[HSE06 on r²SCAN+rVV10 geometries] vacuum-separated ZrO2 (110) slab containing 6 cation planes and constructed from the tetragonal structure (space group P42/nmc), orientation given for a 3.6 × 3.6 × 5.2 Å bulk cell, each surface carrying 1 adsorbed HCl per 26 Å² (remark: not checked against measurements): energy of the uncleaved crystal above the bulk monoclinic phase (space group P21/c) = 95.3 meV per cation